First-principles data

Rh(acac)(CO)₂ adsorbed on Rh(111) precovered with 15.9 Zn per nm², 1.57 nm² cell, acac: acetylacetonate | rev-vdW-DF2 | net Bader charge of the adsorbate -0.13 e | ΔΦ_ads -0.45 eV | highest unscaled harmonic adsorbate frequency ω_max 3108 cm-1